Simulation summary

We ran r²SCAN on Cd2SnSiAs4 (I-4) and found that its mean atomic volume is 26.1 Å3/atom. We ran HSE06 on BiTeO₄ (Cc, No. 9) and found that its calculated bandgap energy is 3.81 eV. When TiNi2 (Fd-3m) is calculated with r²SCAN, the elastic shear modulus is 100 GPa and the modulus of elasticity in tension is 256 GPa. When Pd5Zn2P (Pbam) is calculated with r²SCAN, the theoretical density is 10.10 g/cm³, the decomposition energy ΔEd (compound minus competing phases) is 25 meV atom⁻¹, the cohesion energy is 3.88 eV per atom and the density of states at the Fermi level is 0.32 per eV per atom. When Ba₂SrUO₆ (P2₁/c, No. 14) (carriers: electrons) is calculated with HSE06, the assured electron DOS mass mde calculated with the HSE06 hybrid functional is 10.70 mₑ, the HSE06 conduction-band complexity factor is 0.1, the assured electron complexity factor (HSE06) is 0.1, the minimum vertical separation between the two lowest conduction bands near the CBM (HSE06) is 0.00 eV and the minimum direct CB1–CB2 splitting near the CBM (HSE06, up to 5 eV) is 0.00 eV. We ran an optimally tuned hybrid with spin-orbit coupling on CuHgTeI (Pmma, No. 51) and found that its calculated bandgap energy is 2.18 eV. We ran r²SCAN on Ce₂Tc (Pnma, No. 62) and found that its theoretical density is 8.34 g/cm³, its decomposition energy ΔEd (compound minus competing phases) is 9 meV atom⁻¹, its cohesion energy is 4.85 eV per atom and its density of states at the Fermi level is 1.63 per eV per atom. We ran r²SCAN on CaMg4Ir (Cmcm) and found that its average interband ε2 from 800 to 2500 nm is 50.6, its average C_abs/V of a small sphere in water (λ = 700–1350 nm) is 3.5 μm² per μm³ and its average C_abs/V of a small sphere in water (λ = 400–700 nm) is 23.2 μm² per μm³. We ran r²SCAN+D4 on GeSiTe₃ (P2₁/c, No. 14) and found that its elastic shear modulus is 10 GPa and its modulus of elasticity in tension is 24 GPa. We ran r²SCAN on Y₂W₂O₇ (R3m, No. 160) and found that its net spin moment is 0.00 μB per atom. When MnFeAl (P4/nmm, No. 129) is calculated with r²SCAN+DMFT at 600 K with a fixed double counting, the visible light transmittance of a 10 nm metal film (DMFT) is 24 %, the band gap in the paramagnetic state (DMFT optics) is 0.0 eV, the ratio of DMFT to DFT optical spectral weight up to 0.5 eV is 107 %, the DMFT absorption coefficient at 5000 nm is 23.5 per μm, the DMFT reflectance at 5000 nm is 81 % and the solar-weighted absorptance of a smooth, flat surface from dynamical mean-field theory is 41.4 %. When La₄Cu₃Sb₈ (I4̄2m, No. 121) is calculated with r²SCAN, from the Fermi surface, the ⟨ωp⟩ is 4.47 eV. We ran r²SCAN+rVV10 on the (0001) Mg₂Ga₂Se₄S surface (P3̄m1, No. 164) and found that its E_surf is 0.13 J/m^2. When UCo₂Ga (P2₁/m, No. 11) is calculated with r²SCAN, the theoretical density is 11.47 g/cm³, the decomposition energy ΔEd (compound minus competing phases) is 14 meV atom⁻¹, the cohesion energy is 4.67 eV per atom and the density of states at the Fermi level is 0.56 per eV per atom. We ran r²SCAN on Mn₇ZnN₂ (P4/mmm, No. 123) and found that its compression modulus is 135 GPa. We ran r²SCAN+U on CrTaO₄ (I4₁md, No. 109) (remark: with a line 92% as strong at 414 cm⁻¹) and found that its position of the strongest IR band is 530 1/cm.